Calculated properties

According to RPBE//rev-vdW-DF2, the reaction Al(C2H5)F* → Al(C2H5)* + F* on Al-terminated Al3Ta(110) (remark: this method puts whole depositions too far uphill) has an energy change of the surface reaction, each species adsorbed on its own of 0.60 eV.
According to r2SCAN+rVV10, the band of the symmetric Si-C stretch of CH3 bonded to Si (one mode per cell) at the reacting site after the step O-H* + SiMe3(NMe2) → O-SiMe3* + HNMe2 on α-Al2O3(0001) (hydroxylated, bridging OH: 15.3 nm⁻²) (A_cell = 1.4 nm²) (remark: such values missed their lab check in r2SCAN+rVV10; the product may have lower forms) has a harmonic frequency of 647 cm-1.
At the r2SCAN+rVV10 level, polar orthorhombic (Pca21) ZrO2 with Ti on 6.25% of the cation sites (on a (111) polar-phase template at -3% epitaxial strain, in its own energetically favored orientation, one Zr30Ti2O64 quasirandom configuration) shows a V per cation of 32.40 Å^3 and a mean in-plane stress (tensile positive) of -12.8 GPa.
At the GGA-PBEsol level, a single Rh adatom on Ru(0001) (unreacted with the surface) (remark: the same calculation in r2SCAN+rVV10 missed its lab check) shows an energy gain on adsorption of an isolated atom, E(slab) + E(free atom) − E(adatom/slab) of 5.71 eV.
According to rev-vdW-DF2, Al-terminated θ-CuAl2(001) with one Cu atom 3.5 Å below the surface replaced by Zn has a Δz of Zn from the topmost clean-surface atoms (positive outward) of -3.42 Å, a Zn displacement from the ideal lattice site of 0.04 Å, a d_min(Zn–Cu) of 2.43 Å, a d_min(Zn–Al) of 2.62 Å, a QTAIM charge of Zn of -1.27 e and a largest shift in a host atom's position of 0.09 Å.
According to r2SCAN meta-GGA, C at an interstitial site (C_i) in β-gallium sesquioxide (lowest-energy structure taken separately for each charge) (remark: not checked against measurements) has a trace of the relaxation volume tensor for q = +4, E_F at the VBM of 13.3 Å^3, a relaxation volume of the defect with charge +4, electron chemical potential at the CBM of 42.2 Å^3, a strain derivative of the defect formation energy, dE_f/dε, for biaxial tension in the (001) plane, q = +4, E_F at the VBM of -110 meV/% and a strain derivative of the defect formation energy under uniaxial tension along [100], charge state +4, Fermi level at the VBM of 64 meV/%.
At the rev-vdW-DF2//r2SCAN+rVV10 level, the reaction GeH4(g) + Cl* → GeH3* + HCl(g) (exchange with a surface group; the two bonds swap partners) at a surface Si atom on (2×1) phase of Cl-covered Si(001) (lateral cell area of 2.36 nm²) (remark: not checked against measurements) shows an E_a (relative to the adsorbed state) of 1.72 eV, a transition-state energy relative to the separated reactants of 1.59 eV and an E_a,rev (from adsorbed products) of 0.99 eV.
At the rev-vdW-DF2 level, the elementary step Rh(PF3)3* → Rh(PF3)2* + PF3* on Si-terminated RhSi(011) in the MnP structure (b < a < c setting) shows a Rh-P bond length in the transition state (breaking bond) of 3.50 Å, a rigid-slab imaginary frequency at the first-order saddle point, given as a positive number of 37 cm-1, a q_ads(TS), net Bader charge of -0.41 e and a zero-point vibrational energy correction to the forward reaction barrier of -0.02 eV.